rhombohedral YInSe3 [R3c] | PBEsol | elastic stiffness constant C13: 47.44 GPa | elastic stiffness constant C33: 75.59 GPa | elastic stiffness constant C44: 13.56 GPa | isotropic Poisson ratio (VRH): 0.387 | longitudinal wave speed cL in a polycrystal: 3.895 km/s | S-wave velocity of the polycrystalline material: 1.672 km/s
delafossite CuInO2, As substitutional on O, 1 in 14 | PBEsol | net spin magnetization integrated over the cell: 1 Bohr magnetons | maximum site-projected spin moment: 0.100 Bohr magnetons